First-principles data

Crystal	Case	Functional	Remark	Core-level Ge 3d5/2 binding energy (from the vacuum level of the adsorbate-free surface, calibrated to one measured line) [eV]	Core-level Ge 3d5/2 binding-energy shift (relative to the substrate's own line) [eV]
bare Si0.5Ge0.5(100) in the p(2×2) buckled-dimer reconstruction	surface Ge atom (bonded to 2 Si and Ge, and to Si of the adsorbate; 0.4 Å below the adsorbate-free surface's top heavy atom) beside reacted Si2H6 (split into SiH3 (on Si) and SiH3 (on Ge)), coverage 0.82 per nm²	PBEsol ΔSCF on r2SCAN+rVV10 geometries	its lab check passed, but had no case like this; one random arrangement of the alloy; a 3p hole stands in for the 3d one; other products may be lower	34.03	0.11